First-principles data

When interstitial H (charge 0; as H on metal; nearest metals Zn at 1.8 Å, Zn at 1.8 Å, Ga at 2.9 Å, Ga at 2.9 Å and Zn at 3.2 Å) in amorphous phase of In-Ga-Zn-O with 1:3:6 cation stoichiometry is calculated with HSE06 (remark: not checked against measurements; a learned potential made the glass; the structure isn't a minimum in HSE06), the energy relative to the average of the two neighboring charge states, positive if this configuration is never stable, with only the hydride counted at -1 is 1.97 eV.
We ran ωB97M-V//r²SCAN+rVV10 on the reaction Mn(HCOO)2* → Mn vacancy + Mn(HCOO)2(g) at a top Mn atom (originally bonded to 5 Cl) on MnCl<sub>2</sub> (10-14) (1.58 nm² slab cell) (remark: not checked against measurements) and found that its E<sub>des</sub> of the etch product is 3.13 eV.